Computed values

[PBEsol] Cd4S2TeSe in Pm: formation energy from the elements = -0.51 eV/atom
[PBE] gamma-Ta2Ba4O9 in P63/m (remark: doubtful: it includes the strain energy of another functional's geometry): formation energy from the elements = -2.92 eV/atom
[PBE+D3(BJ)] tantalum(IV) telluride in P63/mmc, freestanding sheet, layer number N = 1: formation energy from the elements = -0.16 eV/atom
[MACE-MPA-0 (machine-learned potential)] K2B2ZrO6 in R-3m: formation energy from the elements = -2.75 eV/atom
[PBE] PtSTe in P3m1 (remark: doubtful: it includes the strain energy of another functional's geometry): formation energy from the elements = -0.27 eV/atom
[PBEsol] hafnium zirconium carbide Hf2ZrC3 in P-3m1: formation energy from the elements = -0.98 eV/atom
[PBE+D3] In4Se3S in Cm, sheet, 1 layer (remark: doubtful: it includes the strain energy of another functional's geometry): formation energy from the elements = -0.50 eV/atom
[TPSS] Ta2NbRu9 intermetallic in Cmmm (remark: doubtful: it includes the strain energy of another functional's geometry): formation energy from the elements = -0.16 eV/atom
[RPBE] Cd3ZnS3Se in Amm2 (remark: doubtful: it includes the strain energy of another functional's geometry): formation energy from the elements = -0.64 eV/atom
[MACE-MPA-0 (machine-learned potential)] Si5Ge3 in Cm: formation energy from the elements = 0.08 eV/atom
[rev-vdW-DF2] W2NbTaSe3S5 in Pm (remark: doubtful: it includes the strain energy of another functional's geometry): formation energy from the elements = -0.93 eV/atom
[PET-OMat-S (machine-learned potential)] NbBSi2 in R3m (remark: doubtful: it relaxed to a cell whose proportions differ from the given one's by over 8%): formation energy from the elements = 0.11 eV/atom